First-principles data

Calculations on Sr2NCl (space group R-3m) with r2SCAN yield a net magnetic moment μ of 0.00 Bohr magnetons per atom.

Calculations on Ni2RhP (nickel rhodium phosphide) (space group Cmcm, #63) with r2SCAN yield a net magnetic moment μ of 0.00 Bohr magnetons per atom.

With r2SCAN, we obtain for ZrTi3N4 (space group R-3m) a net magnetic moment μ of 0.00 Bohr magnetons per atom.

With r2SCAN, we obtain for Y4Cd3In intermetallic (space group R-3m, #166) a net magnetic moment μ of 0.00 Bohr magnetons per atom.

With r2SCAN, we obtain for FeRh5Al6 intermetallic (space group P-3m1, #164) a net magnetic moment μ of 0.03 Bohr magnetons per atom.

Calculations on tetragonal S2Si (space group I-42d, #122) with r²SCAN+rVV10 yield a net magnetic moment μ of 0.00 Bohr magnetons per atom.

With PBEsol, we obtain for MnCoAl5 intermetallic (space group P4/mmm, #123) a net magnetic moment μ of 0.40 Bohr magnetons per atom.

With r2SCAN, we obtain for Ag2GaAlO4 (silver gallium aluminum oxide) (space group P-3m1, #164) a net magnetic moment μ of 0.00 Bohr magnetons per atom.

With r2SCAN, we obtain for YAl intermetallic (space group Pm-3m, #221) a net magnetic moment μ of 0.00 Bohr magnetons per atom.

Calculations on Cr2Li4O10Si3 (space group C2/c, #15) with r²SCAN+U yield a net magnetic moment μ of 0.00 Bohr magnetons per atom.

With r²SCAN+U, we obtain for Ti4O7 (space group P1) a net magnetic moment μ of 0.00 Bohr magnetons per atom.

Calculations on Ti3S (titanium sulfide) (space group Cmcm, #63) with r2SCAN yield a net magnetic moment μ of 0.00 Bohr magnetons per atom.

Calculations on CuMnGaSe3 (copper manganese gallium selenide) (space group I-42d, #122) with r²SCAN+rVV10 yield a net magnetic moment μ of 0.00 Bohr magnetons per atom.

Calculations on TcIr intermetallic (space group P-6m2, #187) with r2SCAN yield a net magnetic moment μ of 0.00 Bohr magnetons per atom.

With HSE06, we obtain for VO2 (vanadium oxide) (space group P-1, #2) (remark: the magnetic order is undecided) a net magnetic moment μ of 0.33 Bohr magnetons per atom.

With r2SCAN, we obtain for PdAu intermetallic (space group R-3m, #166) a net magnetic moment μ of 0.00 Bohr magnetons per atom.

Calculations on TiMn2B4 (space group Immm) with r2SCAN yield a net magnetic moment μ of 0.66 Bohr magnetons per atom.

Calculations on Fe4Al3Si (space group P4/mmm) with r2SCAN yield a net magnetic moment μ of 0.00 Bohr magnetons per atom.

With r2SCAN, we obtain for Y3CoAl3 (space group C2/m) a net magnetic moment μ of 0.00 Bohr magnetons per atom.

Calculations on PdTe5 (palladium telluride) (space group P2/m, #10) with r2SCAN yield a net magnetic moment μ of 0.00 Bohr magnetons per atom.

With r2SCAN, we obtain for In2O(PO4) (space group P-1) a net magnetic moment μ of 0.00 Bohr magnetons per atom.

Calculations on La2MgO4 (lanthanum magnesium oxide) (space group Cmce, #64) with HSE06 yield a net magnetic moment μ of 0.00 Bohr magnetons per atom.

With SCAN, we obtain for LiO4PSr (space group P61, #169) a net magnetic moment μ of 0.00 Bohr magnetons per atom.

Calculations on GeHgK2Te4 (space group I-42m, #121) with r²SCAN+rVV10 yield a net magnetic moment μ of 0.00 Bohr magnetons per atom.

With r²SCAN+rVV10, we obtain for CsMgAs (cesium magnesium arsenide) (space group P4/nmm, #129) a net magnetic moment μ of 0.00 Bohr magnetons per atom.

Calculations on Zr4Ir intermetallic (space group I4/m, #87) with BEEF-vdW yield a net magnetic moment μ of 0.00 Bohr magnetons per atom.

Calculations on cubic Na3PSe4 (space group I-43m, #217) with r²SCAN+rVV10 yield a net magnetic moment μ of 0.00 Bohr magnetons per atom.

With PBEsol, we obtain for La16Al13 (space group P-62m) a net magnetic moment μ of 0.00 Bohr magnetons per atom.

Calculations on GdBiO3 (gadolinium bismuth oxide) (space group Pnma, #62) with r2SCAN (remark: the magnetic order is undecided) yield a net magnetic moment μ of 0.00 Bohr magnetons per atom.

Calculations on Ca(H2PO4)2·H2O (space group P-1, #2) with HSE06+D3 yield a net magnetic moment μ of 0.00 Bohr magnetons per atom.

Calculations on B1 FK with r2SCAN yield a net magnetic moment μ of 0.00 Bohr magnetons per atom.

Calculations on BFe2GaO5 (space group Pbam, #55) with r²SCAN+U (remark: the magnetic order is undecided) yield a net magnetic moment μ of 0.44 Bohr magnetons per atom.